Calculated properties

When the (O_i–Se_Si) defect complex in diamond cubic Si (charge 0, atom: Se with 4 Si at 2.43 to 2.62 Å and 1 O at 2.91 Å, part of the defect) is calculated with r²SCAN ΔSCF (remark: such values missed their lab check, which had only other elements; one k-point can split like atoms by about 0.3 eV), the Se 3d BE shift due to initial-state effects, relative to the Se-on-Si defect at q = 0 is -0.11 eV.